Calculations on Cu substituting for Ni in ScNi2B (P3212) (1 in 18) with hybrid DFT (HSE06) yield a calculated energy gap between occupied and unoccupied states of 0.000 eV.
Calculations on a thin film exposing the (110) face of Y3ScIn4 (roughly 10 Å in thickness, outermost In sites occupied by Zn) with DFT-PBEsol yield a mean density of states in a window of roughly ±0.2 eV centred on EF of 1.103 states/eV per atom.
With hybrid DFT (HSE06), we obtain for the (10-10) face of Mg6In2Ga (No. 189) (film thickness 20.8 Å) (remark: doubtful: it includes the strain energy of another functional's geometry) a surface energy σ of 0.67 J/m^2.
With WC, we obtain for an antimony-for-sulfur substitution (Sb_S) (site 1 of 2) in a sheet of ZrS2Br2 (Sb doping level: 25%) (remark: doubtful) a calculated widest band gap in the vicinity of the Fermi level of 0.844 eV.
Calculations on the (100) face of Ca2Au2Al (No. 15) (film thickness 19.7 Å) with r²SCAN+SOC yield a work function of 2.71 eV.
With DFT-PBEsol, we obtain for a neutral indium antisite on the yttrium site (In_Y) in Y2Cu3InGa4 (No. 115) (30 atoms/cell) a mean density of states in a window of roughly ±0.4 eV centred on EF of 0.371 states/eV per atom.
With hybrid DFT (HSE06), we obtain for MnPt4Co3Ni (Imm2) (remark: doubtful: it includes the strain energy of another functional's geometry) an E_f of -0.34 eV/atom.
With hybrid DFT (HSE06), we obtain for the (101) face of Nb3B2 (No. 127) (film thickness 7.2 Å) a work function of 3.67 eV. As measured, Nb3B2 (P4/mbm) has a work function of 3.35 eV (extrapolated to 0 K from linear high-temperature dependence).
Calculations on a neutral boron interstitial defect (B_i) in SrPd4Si2 (No. 136) (28-atom supercell, referenced to the pure elements) with vdW-DF3-opt1 (remark: doubtful: it includes the strain energy of another functional's geometry) yield a formation enthalpy of 1.13 eV.
With SOGGA, we obtain for Sr2Au2Bi (No. 127) a mean density of states in a window of roughly ±0.4 eV centred on EF of 0.509 states/eV per atom.
With DFT (r2SCAN), we obtain for Fe substituting for Cr in WMo2Cr (P4/mmm) (1 in 8) (remark: doubtful: the cells may be in different spin or electronic states, so their differences needn't come from the stated change) an a-axis lattice constant of 3.099 angstrom, a lattice constant c of 6.162 angstrom, an average distance from the impurity site to the 8 nearest atoms of 2.662 angstrom and a per-atom volume change ΔV/V0 of 0.405 %.
With DFT-PBEsol, we obtain for the (100) surface of NaFeP (P4/nmm) (11.3 Å film) a mean density of states in a window of roughly ±0.2 eV centred on EF of 0.567 states/eV per atom, a spin polarization P close to the Fermi level of -22.11 % and a highest spin magnetic moment among all atomic sites of 1.639 Bohr magnetons.
Calculations on Sr4Cu3AgZn2 (No. 8) with BEEF-vdW yield a volume of 26.5 Å^3/atom.
With BLYP, we obtain for Bi substituting for Sb in InAlPSb (P3m1) (25% Bi) a mean density of states in a window of roughly ±0.4 eV centred on EF of 0.139 states/eV per atom.
Calculations on plutonium monotelluride (PuTe) (No. 225) with hybrid DFT (HSE06) yield a mean density of states in a window of roughly ±0.2 eV centred on EF of 0.535 states/eV per atom, a spin polarization P close to the Fermi level of 74.76 % and a highest spin magnetic moment among all atomic sites of 5.309 Bohr magnetons.
With DFT-PBEsol, we obtain for a (110) film of W3GeSi5 (about 9 Å thick, with Sn for the outermost Ge) a calculated energy band gap of 0.00 eV.
Calculations on a neutral Ge vacancy (site 3 of 3) in La2Rh3ZnGe4 (P-4m2) (30-atom cell, from the pure elements) with DFT (r2SCAN) yield a formation enthalpy of 1.74 eV.
With hybrid DFT (HSE06), we obtain for Zr5BSn3 (P63/mcm) a mean density of states in a window of roughly ±0.4 eV centred on EF of 0.505 states/eV per atom.
Calculations on a neutral Li vacancy in a sheet of Li2TeI6 (63-atom cell) with DFT-PBEsol yield a work function of 6.36 eV.
Calculations on a 2D slab of WMoSSe3 (No. 6) (thickness 1 layer) with rev-vdW-DF2 yield an orientationally averaged effective hole mass (harmonic average) of 0.554 m0.
With hybrid DFT (HSE06), we obtain for an oxygen-for-fluorine substitution (O_F) in rhombohedral aluminum fluoride (site fraction 1/24) an a-axis lattice constant of 4.988 angstrom, a lattice constant c of 12.52 angstrom, an average distance from the impurity site to the 2 nearest atoms of 1.850 angstrom and a per-atom volume change ΔV/V0 of 0.212 %.
Calculations on the (100) surface of Yb3Co (Pnma) (7.1 Å film) with HISS yield a mean density of states in a window of roughly ±0.2 eV centred on EF of 0.530 states/eV per atom.
With DFT (r2SCAN), we obtain for a neutral nickel antisite on the gadolinium site (Ni_Gd) in GdNi2O4 (No. 88) (28 atoms/cell) a mean density of states in a window of roughly ±0.4 eV centred on EF of 0.367 states/eV per atom, a spin polarization P close to the Fermi level of -48.03 %, a net spin magnetization integrated over the cell of 27.68 Bohr magnetons and a highest spin magnetic moment among all atomic sites of 6.756 Bohr magnetons.
With mBEEF, we obtain for Fe substituting for Rh in Hf3RhCu2Al3 (P31m) (1 in 6) a mean density of states in a window of roughly ±0.4 eV centred on EF of 0.657 states/eV per atom.
With r²SCAN+D3(BJ)-ATM, we obtain for a sodium-for-tin substitution (Na_Sn) in lanthanum stannate (La2Sn2O7) (No. 227) (site fraction 1/8) a net spin magnetization integrated over the cell of 3 Bohr magnetons and a highest spin magnetic moment among all atomic sites of 0.366 Bohr magnetons.
With MACE-MPA-0 (machine-learned potential), we obtain for a lead-for-sodium substitution (Pb_Na) (site 3 of 3) in Na3InCl6 (No. 146) (site fraction 1/9) a ΔE_sub of 2.16 eV.
With r²SCAN+rVV10, we obtain for boron phosphide (BP) (No. 42) an a-axis lattice constant of 3.202 angstrom, a lattice parameter b of 7.528 angstrom, a lattice constant c of 5.535 angstrom, a mass density of 2.080 g/cm³, a ⟨dNN⟩ of 1.846 angstrom and a mean separation ⟨d⟩ between phosphorus and its 3 closest neighbors of 1.847 angstrom. As measured, BP (cubic, F-43m) has a density of 2.97 g/cm³ (theoretical density).
Calculations on Mo4As5P (Cm) with DFT (r2SCAN) yield a mean density of states in a window of roughly ±0.4 eV centred on EF of 0.261 states/eV per atom and a ΔE_mix vs. P-6m2 Mo2P3 and P-6m2 Mo2As3 of 19.87 meV per atom.
Calculations on Cu substituting for Si (6-fold site) in Zr2Ni12Si7 (P-3) (1 in 14) with r²SCAN+rVV10 yield a ΔE_sub of 1.71 eV.
With DFT-PBEsol, we obtain for a thin film exposing the (100) face of ZrRh2 (roughly 11 Å in thickness, outermost Rh sites occupied by Pt) a ⟨dNN⟩ of 2.651 angstrom, a thickness d from the bottommost to the topmost atom of 9.832 angstrom and a distance from a substituted site to the nearest host atom in the film of 2.668 angstrom.
With SevenNet-l3i5 (machine-learned potential), we obtain for La4Ni3Pt3Mn2Si8 (C2) an E_f of -0.88 eV/atom.
Calculations on Na3Ca2BiO6 (No. 70) with hybrid DFT (HSE06) yield a calculated widest band gap in the vicinity of the Fermi level of 3.318 eV and a calculated energy gap between occupied and unoccupied states of 3.291 eV.